1. zircon-type HfO₄Si, P-Y pair (P_Si–Y_Hf), charge -2, atom: Y with 8 O at 2.22 to 2.39 Å, part of the defect: HSE06 ΔSCF on r2SCAN geometries (remark: such values missed their lab check, which had only other elements) Y 3d core-level shift with respect to Y_Hf in the -1 charge state -0.03 eV